Simulation summary

wurtzite GaN (space group P63mc), Ga on N's site, charge -1, spin 1/2, about Cs symmetry, nucleus: Ga with 4 Ga at 2.20 to 2.26 Å, part of the defect and with the most spin
functional: HSE
remark: the isotropic part lacks core polarization
⁶⁹Ga principal hyperfine coupling constant (smallest in magnitude): 203 MHz
intermediate-magnitude principal value of the ⁶⁹Ga hyperfine tensor: -207 MHz
largest-magnitude principal value of the ⁶⁹Ga hyperfine tensor: -209 MHz